Calculated properties

With optB88-vdW, we obtain for a neutral Ga monovacancy (12-fold site) in LaCu4Ga6 (space group P-6m2, hexagonal) (33 atoms/cell) an average DOS within approximately ±0.4 eV of the Fermi level of 0.309 states/eV per atom.

Calculations on a Si atom occupying an As lattice site in BaAg4As2 (space group P4_2/mnm, tetragonal) (1 in every 8 substituted) with r2SCAN yield an energy of substitution of 1.14 eV.

Calculations on a sheet of ZrF4 with PBEsol yield a VBM depth below vacuum of 9.84 eV.

Calculations on the (010) facet of Sc6IrAg5 (space group Cmmm, orthorhombic) (film thickness 7.1 Å) with PBEsol yield an average DOS within approximately ±0.2 eV of the Fermi level of 1.022 states/eV per atom.

Calculations on the (100) surface of SrCa2Ga2 (space group I4/mmm) (14.5 Å film) with PBEsol yield an average DOS within approximately ±0.2 eV of the Fermi level of 0.878 states/eV per atom.

Calculations on the (010) facet of PbCuF4 (space group C2/m, monoclinic) (film thickness 11.5 Å) with LDA+U (remark: doubtful: it includes the strain energy of another functional's geometry) yield a surface energy σ of 0.54 J m⁻².

Calculations on K2BrClF2 (space group Fmm2, orthorhombic) with HSE06 yield an a-axis lattice constant of 3.841 Å, a cell length c of 19.49 Å, a density of 2.675 g/cm^3, an average nearest-neighbour interatomic distance of 2.420 Å and an average nearest-neighbor distance around Br (CN = 2) of 2.263 Å.

Calculations on the (010) surface of W2GeSi3 (space group Immm) (7.9 Å film) with r2SCAN yield a workfunction of 4.48 eV.

Calculations on Cu4Hg2SnGeS8 (space group Amm2, orthorhombic) with PET-OMat-S (machine-learned potential) yield a volume of 21.1 Å³/atom.

Calculations on Mg3Y2CuAu (space group Amm2) with PET-OMat-S (machine-learned potential) yield a G_Hill of 16.84 GPa, a Young's modulus (Voigt–Reuss–Hill average) of 45.37 GPa, a highest zone-center phonon frequency of the computed cell of 229.9 cm^-1, an excess enthalpy over a mechanical mixture of Cmmm Mg3Y2Cu2 and Cmmm Mg3Y2Au2 of -3.592 meV/atom, a νH of 0.347 and an aggregate compressional wave velocity VP of 3.725 km s⁻¹.

With AM05, we obtain for an Ag atom occupying a Cu lattice site (13-fold site) in TaCu3 (space group P4/mmm, tetragonal) (1 in every 24 substituted) an average DOS within approximately ±0.4 eV of the Fermi level of 0.604 states/eV per atom.

Calculations on the (10-10) facet of IrRh2NiAl4 (space group R-3m, rhombohedral) (film thickness 6.0 Å) with HSE06 yield a workfunction of 4.46 eV.

With PBEsol, we obtain for a Ru atom occupying a Fe lattice site in Fe2AlGe (space group P4/mmm, tetragonal) (1 in every 16 substituted) an average DOS within approximately ±0.4 eV of the Fermi level of 0.855 states/eV per atom and a maximum site-projected spin moment of 0.000 μB.

Calculations on a neutral Sn monovacancy in a sheet of SnPtO4 (36 atoms/cell) with r2SCAN+D3(BJ)-ATM yield a VBM depth below vacuum of 7.69 eV.

With PBEsol, we obtain for Hg2Zn3SeS2Te2 (space group Cm, monoclinic) a volume of 25.5 Å³/atom.

Calculations on the (010) facet of Ta4TiC5 (space group Immm, orthorhombic) (film thickness 4.4 Å) with PBEsol+DMFT yield a largest long-lived d-shell local moment in the paramagnetic state of 0.079 μB, a largest instantaneous d-shell moment m_inst of 1.518 μB and a QP mass enhancement of 1.029.